Computed values

otherwise hydrogen-terminated Si(110) surface, band of the wag of AsH2 bonded to Ge (mixed with the bend of GeH bonded to Ge and two Si; rock of AsH2 bonded to Ge; one mode per cell) at the reacting site after the step AsH3(g) → AsH2* + H* (at two bonded surface atoms (bare Ge and bare Ge)), computational cell 1.3 nm² in area by PBEsol (remark: not checked against measurements; the product may have lower forms; rough, from few k-points) => infrared intensity (per cell, summed over both in-plane directions) 150 km/mol
AlN(10-10) with 1 ML NH2 atop surface Al and 1 ML H atop surface N (one per site), band of the antisymmetric Al-N stretch of NH bonded to three Al (one mode per cell) at the reacting site after the step N-H* + Hf(NEtMe)4 → N-Hf(NEtMe)3* + HNEtMe, computational cell 0.9 nm² in area by PBEsol (remark: not checked against measurements; the product may have lower forms) => infrared intensity (per cell, field normal to the surface) 2.5 km/mol
β-Si3N4(0001) with NH2 and NH coverages of 6.0 and 6.0 nm⁻², band of the C-O stretch of CO bonded to Ru (the lower in wavenumber of 2 such; one mode per cell) at the reacting site after the step Ru(dmbd)(CO)3 → Ru(dmbd)(CO)2* + CO (dmbd = 2,3-dimethylbutadiene), computational cell 1.5 nm² in area by PBEsol (remark: not checked against measurements; the product may have lower forms) => infrared intensity (per cell, field normal to the surface) 0.2 km/mol
α-cristobalite SiO2(101) with 4.9 single silanols per nm², band of the antisymmetric Ir-C stretch of CH bonded to two C and Ir (mixed with the skeletal bend at CH bonded to two C and Ir; one mode per cell) at the reacting site after the step O-H* + Ir(MeCp)(chd) → O-Ir(chd)* + MeCpH (chd = 1,3-cyclohexadiene), 1.6 nm² cell by PBEsol (remark: not checked against measurements; the product may have lower forms; rough, from few k-points) => infrared intensity (per cell, summed over both in-plane directions) 8.2 km/mol
a-InGaZnO4 terminated by OH at an areal density of 6.9 nm⁻², band of the bend of OH bonded to Ga and In (mixed with the antisymmetric W-F stretch of F bonded to W; the 4th highest in wavenumber of 4 such; one mode per cell) at the reacting site before the step O-H* + O-WF5* → (O)2WF4* + HF (earlier: WF6 binds at O-H and loses F as HF), computational cell 1.2 nm² in area by r²SCAN+rVV10 (remark: not checked against measurements; one small patch, and a learned potential made the glass) => infrared intensity (per cell, field normal to the surface) 5.0 km/mol
Ge(001)-2×1 surface without adsorbates, band of the Ge-B stretch of BH2 bonded to two Ge (mixed with the skeletal bend at GeH bonded to B and two Ge; the higher in wavenumber of 2 such; one mode per cell) at the reacting site after the step BH3(g) → BH2* + H* (at the two atoms of one dimer (bare Ge and bare Ge)), computational cell 2.6 nm² in area by r²SCAN+rVV10 (remark: not checked against measurements; other bonds also changed, which the equation doesn't show; the product may have lower forms) => infrared intensity (per cell, field normal to the surface) 0.6 km/mol
bare Mo(110) surface, band of the umbrella of CH3 bonded to N (mixed with the antisymmetric deformation of CH3 bonded to Mo and Si; 2 modes per cell) at the reacting site after the step SiMe3(NMe2) → SiMe3* + NMe2*, computational cell 1.1 nm² in area by r²SCAN+rVV10 (remark: not checked against measurements; the product may have lower forms) => infrared intensity (per cell, field normal to the surface) 0.3 km/mol
bare Ru(0001) surface, band of the Ru-C stretch of CH bonded to two C, Pt and Ru (mixed with the skeletal bend at CH bonded to two C, Pt and Ru; 2 modes per cell) at the reacting site after the step Pt(MeCp)Me3 → C9H15Pt* + H* (Pt(MeCp)Me3 dissociates at a C-H bond of the ring's methyl), computational cell 1.0 nm² in area by rev-vdW-DF2 (remark: not checked against measurements; the product may have lower forms) => infrared intensity (per cell, field normal to the surface) 14 km/mol
aminated monoclinic HfO2(001) with 3.8 bridging NH2 and 3.8 bridging OH per square nanometre, band of the Mo-O stretch of O bonded to Mo (one mode per cell) at the reacting site after the step N-H* + MoO2Cl2 → N-MoO2Cl* + HCl, computational cell 1.1 nm² in area by r²SCAN+rVV10 (remark: not checked against measurements; the product may have lower forms) => infrared intensity (per cell, field normal to the surface) 77 km/mol
bare Ir(111), band of the antisymmetric C-H stretch of CH3 bonded to N (mixed with the C-H stretch of CH3 bonded to N; the 2nd highest in wavenumber of 3 such; 9 modes per cell) at the reacting site after the step Ti(NMe2)4 → Ti(NMe2)3* + NMe2*, 1.0 nm² cell by PBEsol (remark: not checked against measurements; the product may have lower forms) => infrared intensity (per cell, field normal to the surface) 49 km/mol